{"formula": "Ir3Ga4Al", "sg": "P-4n2, No. 118", "xc": "HSE06", "calculated band gap [eV]": 0.00}
{"formula": "KPbLaSn2Te5", "sg": "R3m, No. 160", "case": "temperature: 300", "xc": "r2SCAN+rVV10", "lattice contribution to the c-axis thermal conductivity at 300 K from Boltzmann transport theory at the r2SCAN level [W/(m·K)]": 0.66}
{"formula": "Zr3Nb2Ir3", "sg": "P63/mcm, No. 193", "xc": "linear response in r2SCAN", "electron-phonon coupling constant λ": 0.53}
{"formula": "TeSe3", "sg": "P3121, No. 152", "xc": "r2SCAN", "formation energy from the elements [eV/atom]": -0.01}
{"formula": "PdPt2Al6", "sg": "P-3m1, No. 164", "xc": "PBEsol", "formation energy from the elements [eV/atom]": -0.78}
{"formula": "BaIn4Se7", "sg": "Pc", "case": "(011) surface", "xc": "r2SCAN", "specific surface energy [J m-2]": 0.37}
{"formula": "Mn5Pt7", "sg": "Pmmm, No. 47", "xc": "r2SCAN", "compression modulus [GPa]": 187}
{"formula": "AlGe2Si2As", "sg": "Pmn21, No. 31", "xc": "HSE06", "calculated Eg (direct) [eV]": 1.20}
{"formula": "Li2HgGeTe4", "sg": "I-42m", "xc": "HSE06", "calculated Eg (direct) [eV]": 1.21}
{"formula": "Y4ZrRuRhN", "sg": "C2, No. 5", "xc": "PBEsol", "atomic volume [Å³ per atom]": 20.7}
{"formula": "HfTi5GaBiH2", "sg": "P4/mmm, No. 123", "xc": "PBEsol", "atomic volume [Å³ per atom]": 14.2}
{"formula": "Ho2Pt(001) slab", "sg": "Pnma, No. 62", "xc": "r2SCAN", "work function [eV]": 2.87}
{"formula": "PbSn2GeTe4", "sg": "Cm", "xc": "r2SCAN+rVV10", "aa component of the lattice thermal conductivity tensor at 300 K (BTE with r2SCAN force constants) [W/(m·K)]": 0.69, "BTE-calculated b-direction phonon thermal conductivity κph at 300 K in r2SCAN [W/(m·K)]": 1.01, "lattice contribution to the c-axis thermal conductivity at 300 K from Boltzmann transport theory at the r2SCAN level [W/(m·K)]": 0.87, "thermal-conductivity-weighted median phonon mean free path at 300 K from r2SCAN BTE calculations [nm]": 8.0, "lattice contribution to the thermal conductivity at 300 K (directional average, single isotope per element, r2SCAN + BTE) [W/(m·K)]": 0.84, "4ph scattering rate Γ_4ph normalised by the total rate for heat-carrying modes at 300 K (BTE with r2SCAN force constants) [%]": 16.4}
{"formula": "Cs3Cu5O4", "sg": "C2/m", "xc": "r2SCAN", "compression modulus [GPa]": 22}
{"formula": "Fe5AlS8", "sg": "F-43m, No. 216", "case": "double counting: fixed, bands: r2scan, kelvin: 600, wavelength: 5000", "xc": "r2SCAN+DMFT at 600 K with no U on the anions and a fixed double counting, paramagnetic, from the conductivity under 0.5 eV", "DMFT plasma frequency from the optical conductivity below 0.5 eV [eV]": 2.57}
{"formula": "CaIrAl", "sg": "Pnma", "xc": "r2SCAN", "compression modulus [GPa]": 99}